{"formula": "SrRh3Sn2 intermetallic", "sg": "P6/mmm", "xc": "DFT-r2SCAN", "optical absorption per unit volume of a small spherical particle in water between 400 and 700 nm [μm²/μm³]": 26, "optical absorption per unit volume of a small spherical particle in water between 700 and 1350 nm [μm²/μm³]": 4.3}
{"formula": "ordered Zr0.5Ti2.5Zn2", "sg": "P4/mmm", "xc": "DFT-r2SCAN", "imaginary dielectric function ε_2 (interband only) at 0.5 eV": 58, "imaginary dielectric function ε_2 (interband only) at 0.75 eV": 46, "imaginary dielectric function ε_2 (interband only) at 1 eV": 35, "imaginary dielectric function ε_2 (interband only) at 1.25 eV": 32, "imaginary dielectric function ε_2 (interband only) at 1.5 eV": 28, "imaginary dielectric function ε_2 (interband only) at 2 eV": 22}
{"formula": "Zn2In2Bi intermetallic", "sg": "P4/mbm", "xc": "DFT-r2SCAN", "Bi 6s electron count per atom (filled states)": 1.8, "bismuth 6s band centre (filled states only, Fermi level at zero) [eV]": -10.78, "Bi 6p electron count per atom (filled states)": 3.4, "bismuth 6p band centre (filled states only, Fermi level at zero) [eV]": -3.06}
{"formula": "cesium lithium zirconium telluride Cs2Li2ZrTe4", "sg": "C222", "xc": "r²SCAN+rVV10 shifted to the HSE06 gap", "refractive index along the a axis at 589 nm": 2.50, "refractive index along the b axis at 589 nm": 2.47, "index of refraction for c-polarized light (589 nm)": 2.46}
{"formula": "CaYNi intermetallic", "sg": "C2/m", "xc": "DFT-r2SCAN", "magnetic moment [Bohr magnetons per atom]": 0.08}
{"formula": "rubidium lithium neptunium sulfide Rb2LiNpS4", "sg": "P2/m", "xc": "r²SCAN+rVV10", "Rb 4p electron count per atom (filled states)": 6.0, "VBM-referenced center of mass of the occupied Rb 4p partial DOS [eV]": -10.83, "Np 6d electron count per atom (filled states)": 2.6, "Np 5f electron count per atom (filled states)": 3.9, "VBM-referenced center of mass of the occupied Np 5f partial DOS [eV]": -1.13, "S 3p electron count per atom (filled states)": 4.7}
{"formula": "MnAmO3", "sg": "Pnma", "xc": "r²SCAN+U", "magnitude of the Mn spin magnetic moment with spin-orbit coupling [μB]": 3.35, "magnitude of the Am spin magnetic moment with spin-orbit coupling [μB]": 5.20, "total spin magnetic moment with spin-orbit coupling [μB per formula unit]": 1.77}
{"formula": "tungsten nickel phosphide W3NiP4", "sg": "Pm", "xc": "DFT-r2SCAN", "remark": "metallic, and in good metals electrons carry most of the heat", "Pugh ratio (K/G)": 2.12, "compressional wave velocity [km s⁻¹]": 5.55, "transverse sound velocity [km s⁻¹]": 2.99, "Debye velocity [km s⁻¹]": 3.33, "θ_Debye [K]": 411, "κ_L,min [W/(m K)]": 1.1}